{"formula": "AgGaLaSc(110)", "sg": "F-43m", "case": "5.1-Å-thick slab", "xc": "hybrid DFT (HSE06)", "conduction band minimum below the vacuum level [eV]": 2.71}